1. SSb2Se2 (space group R-3m), holes: r²SCAN+SOC (remark: The undoped crystal's own electrons and holes change the coefficient by 10 μV/K or more up to 10¹⁸ per cm³ at 300 K, up to 10¹⁹ at 600 K and up to 10¹⁹ at 900 K, and the second set's often at heavier doping and lower temperature too. Those values hang on the gap, and on giving electrons and holes the same relaxation time. r2SCAN usually makes a gap too narrow. HSE06 gives these bands a gap of 0.18 eV) thermoelectric power at 900 K and a carrier density of 1e+18 cm⁻³ 35 uV/K, thermoelectric power at 900 K and a carrier density of 1e+19 cm⁻³ 141 uV/K, thermoelectric power at 900 K and a carrier density of 1e+20 cm⁻³ 244 uV/K, thermoelectric power at 900 K and a carrier density of 1e+21 cm⁻³ 116 uV/K